Simulation summary

Calculations on Ca2RuGa (space group R3m) with r2SCAN+rVV10 yield a net magnetic moment μ of 0.00 Bohr magnetons per atom. With DFT (r2SCAN), we obtain for Ca5Si2Bi (space group I4/mcm) a net magnetic moment μ of 0.00 Bohr magnetons per atom. Calculations on BiFeO (space group P2/c) with r2SCAN+rVV10 yield a net magnetic moment μ of 0.00 Bohr magnetons per atom. Calculations on Cu2MnTi3(PO4)6 (space group P1) with r2SCAN+U yield a net magnetic moment μ of 0.03 Bohr magnetons per atom. Calculations on K2MgPaS4 (space group P2/m) with r2SCAN+rVV10 yield a net magnetic moment μ of 0.12 Bohr magnetons per atom. With DFT (r2SCAN), we obtain for VFePd14 (space group P4/mmm) a net magnetic moment μ of 0.28 Bohr magnetons per atom. Calculations on SrCaZn (space group I4mm) with DFT (r2SCAN) yield a net magnetic moment μ of 0.01 Bohr magnetons per atom. With DFT (r2SCAN), we obtain for Cu3AsO6 (space group C2/c) a net magnetic moment μ of 0.00 Bohr magnetons per atom.